Calculated properties

| formula | space group | theory | remark | total magnetic moment per atom [Bohr magnetons per atom] |
|---|---|---|---|---|
| Na3PaF8 | I4/mmm | r2SCAN | - | 0.00 |
| tetragonal Na$_{2}$Mn$_{2}$BiAs | P4mm, tetragonal | r2SCAN+rVV10 | - | 0.00 |
| trigonal SrGaSnH | P3m1, trigonal | r2SCANh | - | 0.00 |
| cubic KNa$_{2}$Sb | Fm$\bar{3}$m, cubic | r2SCAN | - | 0.00 |
| hexagonal Rb$_{2}$NaMoCl$_{6}$ | P$\bar{6}$m2, hexagonal | r2SCAN | - | 0.00 |
| cubic ScCrCo$_{6}$C | F$\bar{4}$3m, cubic | PBE | - | 0.10 |
| cubic Rb$_{2}$TlAlH$_{6}$ | Fm$\bar{3}$m, cubic | r2SCAN | - | 0.00 |
| TiCo2Pt | P4/mmm | r2SCAN | - | 0.46 |
| monoclinic YBS$_{3}$ | P2$_{1}$, monoclinic | r2SCANh | - | 0.00 |
| rhombohedral TlBiS$_{2}$ | R$\bar{3}$m, rhombohedral | optB86b-vdW | - | 0.00 |
| KAg2SiTe4 | I-42m | r2SCAN | - | 0.00 |
| ordered pyrochlore La$_{3}$Co$_{2}$Sb$_{3}$O$_{14}$ | - | r2SCAN+U | the magnetic order is undecided | 0.00 |
| orthorhombic ScMoFeB$_{2}$ | Cmmm, orthorhombic | r2SCAN | the magnetic order is undecided | 0.33 |
| Fe2MoO6 | I4/mmm | PBE | - | 0.00 |
| cubic ordered BaZr$_{0.75}$Ti$_{0.25}$O$_{3}$ | Im$\bar{3}$m, cubic | HSE06 | - | 0.00 |
| monoclinic NaTl$_{4}$O$_{2}$I | C2/c, monoclinic | r2SCAN+rVV10 | - | 0.00 |
| rhombohedral K$_{2}$WTcO$_{6}$ | R$\bar{3}$m, rhombohedral | r2SCAN | - | 0.00 |
| trigonal BaMnIrO$_{6}$ | P312, trigonal | r2SCAN+U | - | 0.00 |
| rhombohedral Li$_{3}$TeS$_{3}$Br | R3m, rhombohedral | r2SCAN | - | 0.00 |
| YRhSi | P4/nmm | r2SCAN+rVV10 | - | 0.10 |
| CeCo2Zn | Fm-3m | PBE | - | 0.00 |
| hexagonal Co$_{7}$Ni | P$\bar{6}$m2, hexagonal | PBE | - | 1.49 |
| trigonal Sr$_{2}$Cu$_{3}$Fe$_{3}$O$_{8}$ | P$\bar{3}$, trigonal | r2SCAN | the magnetic order is undecided | 0.31 |
| cubic Li$_{3}$Bi | Fm$\bar{3}$m, cubic | r2SCAN+rVV10 | - | 0.00 |
| NaLiMn2Cl6 | Pmn21 | r2SCAN | - | 0.00 |
| orthorhombic LiMnFeO$_{3}$ | C222, orthorhombic | PBE+U | - | 0.00 |
| orthorhombic BaGdTe$_{2}$I | Pnma, orthorhombic | r2SCAN+rVV10 | - | 0.00 |
| monoclinic CdFeF$_{5}$ | C2/c, monoclinic | r2SCAN+U | - | 0.00 |
| triclinic Sr$_{2}$Ag$_{2}$C$_{12}$Se$_{3}$ | P1, triclinic | r2SCAN+rVV10 | - | 0.00 |
| tetragonal Rb$_{3}$PdH$_{3}$ | P4/mmm, tetragonal | r2SCAN | - | 0.00 |
| Th7Al13 | P-6 | r2SCAN | - | 0.00 |
| monoclinic ordered K$_{0.5}$Na$_{0.5}$VN$_{2}$ | P2$_{1}$/m, monoclinic | r2SCAN+rVV10 | - | 0.00 |